Compound	Case	Theory	Remark	Result
reaction Co(acac)2* → Co(CH3C(O)CHC(CH2)O)(acac)* + H* on Si-terminated CoSi2(111) precovered with 16.1 Si per nm²	1.49 nm² cell, acac: acetylacetonate	harmonic transition-state theory on r2SCAN+rVV10//rev-vdW-DF2	the same calculation in rev-vdW-DF2 missed its lab check on clean surfaces' barriers; may be too fast, as any rise to the separated fragments isn't counted; may be bound too weakly, as this method favours another spin	log10 k_fwd (s⁻¹) at 200 °C 2.4; log10 k_fwd (s⁻¹) at 300 °C 4.0; log10 k_fwd (s⁻¹) at 400 °C 5.2; log₁₀ of the surface reaction probability per collision from the gas phase at 300 °C 0.0
H elimination from adsorbed Rh(hfac)(CO)2, Rh(hfac)(CO)2* → Rh(CF3C(O)CC(CF3)O)(CO)2* + H*, on Rh(111) at an Si precoverage of 10.2 nm⁻²	1.57 nm² cell, hfac: hexafluoroacetylacetonate	harmonic transition-state theory on rev-vdW-DF2	this method missed its lab check on clean surfaces' barriers; the surface itself rearranges; the barrier may be too high, as the path starts above the reactants' lowest state; may be too fast, as any rise to the separated fragments isn't counted	log10 k_fwd (s⁻¹) at 200 °C 7.0; log10 k_fwd (s⁻¹) at 300 °C 8.1; log10 k_fwd (s⁻¹) at 400 °C 8.8
elementary step HCOOH* → HCOO* + H* on Ir(211) precovered with 1.6 cyclopentadienyl groups per nm²	supercell area of 1.82 nm²	harmonic transition-state theory on RPBE//rev-vdW-DF2	-	log10 k_fwd (s⁻¹) at 200 °C 13.0; log10 k_fwd (s⁻¹) at 300 °C 13.1; log10 k_fwd (s⁻¹) at 400 °C 13.1; log10 of the backward rate constant in site⁻¹ s⁻¹ at 300 °C and unit coverages 2.2
the reaction CHCC* → CCC* + H* on Al/Cu-terminated η2-CuAl(001) (axes b < c < a)	-	harmonic transition-state theory on optB88-vdW//rev-vdW-DF2	the same calculation in rev-vdW-DF2 missed its lab check on barriers	log10 k_fwd (s⁻¹) at 200 °C -8.7; log10 k_fwd (s⁻¹) at 300 °C -4.8; log10 k_fwd (s⁻¹) at 400 °C -2.1; log10 of the backward rate constant in site⁻¹ s⁻¹ at 300 °C and unit coverages 5.8
the reaction Si2H6* → SiH3SiH2* + H* on Ru(0001) precovered with 2.5 acac per nm²	1.59 nm² cell, acac: acetylacetonate	harmonic transition-state theory on optB88-vdW//rev-vdW-DF2	the same calculation in rev-vdW-DF2 missed its lab check on clean surfaces' barriers; an adsorbate has partly split; an adsorbed state may be short-lived; it may split as it lands	log10 k_fwd (s⁻¹) at 200 °C 13.0; log10 k_fwd (s⁻¹) at 300 °C 13.1; log10 k_fwd (s⁻¹) at 400 °C 13.1
the reaction CH3OH* → CH3O* + H* on Mo(321) precovered with 2.4 (Cp) per nm²	1.67 nm² cell	harmonic transition-state theory on RPBE//rev-vdW-DF2	the layer has a lower arrangement that the search missed; the reactant is unbound in this method, so this means little	log10 k_fwd (s⁻¹) at 200 °C 10.2; log10 k_fwd (s⁻¹) at 300 °C 10.7; log10 k_fwd (s⁻¹) at 400 °C 11.1
surface reaction CHCHCHCHC* → CHCHC* + C2H2* on C54 TiSi2(131) (Si/Ti termination, a < b < c setting)	-	harmonic transition-state theory on rev-vdW-DF2	this method missed its lab check on barriers; the barrier may be too low, as DFT didn't follow the whole path	log10 k_fwd (s⁻¹) at 200 °C 0.8; log10 k_fwd (s⁻¹) at 300 °C 3.0; log10 k_fwd (s⁻¹) at 400 °C 4.5; log10 of the backward rate constant in site⁻¹ s⁻¹ at 300 °C and unit coverages 1.8
reaction Ni(CO)* → Ni* + CO* on Ni/Si-terminated NiSi(010) (axes b < a < c)	-	harmonic transition-state theory on rev-vdW-DF2	this method missed its lab check on barriers; the surface itself rearranges; no saddle was found on the path	log10 k_fwd (s⁻¹) at 200 °C 7.9; log10 k_fwd (s⁻¹) at 300 °C 8.9; log10 k_fwd (s⁻¹) at 400 °C 9.6; log10 of the backward rate constant in site⁻¹ s⁻¹ at 300 °C and unit coverages 13.0
the reaction Al(Me-amd)(CH3)2* → Al(CH3)2* + Me-amd* on Al/Ru-terminated RuAl(110)	Me-amd: N,N'-dimethylacetamidinate	harmonic transition-state theory on rev-vdW-DF2	this method missed its lab check on barriers; further bonds break past the saddle	log10 k_fwd (s⁻¹) at 200 °C 11.9; log10 k_fwd (s⁻¹) at 300 °C 12.1; log10 k_fwd (s⁻¹) at 400 °C 12.2; log10 of the backward rate constant in site⁻¹ s⁻¹ at 300 °C and unit coverages 8.8; log₁₀ of the surface reaction probability per collision from the gas phase at 300 °C 0.0